{"formula": "Ba₂HfO₄", "sg": "I4/mmm, #139", "case": "hole-type charge carriers", "xc": "r2SCAN + SOC", "Seebeck coefficient S at T = 900 K and doping concentration 1e+18 cm⁻³ [uV/K]": 821, "Seebeck coefficient S at T = 900 K and doping concentration 1e+19 cm⁻³ [uV/K]": 623, "Seebeck coefficient S at T = 900 K and doping concentration 1e+20 cm⁻³ [uV/K]": 425, "Seebeck coefficient S at T = 900 K and doping concentration 1e+21 cm⁻³ [uV/K]": 230}
{"formula": "NiRuSe₄", "sg": "P2₁/c, #14", "xc": "r2SCAN", "dν/dP of the highest-wavenumber mode [cm-1/GPa]": 3.5, "γ_i of the highest-frequency mode": 1.42, "γ_min for phonon modes with ω ≥ 50 cm-1": 0.7, "incompressibility [GPa]": 105}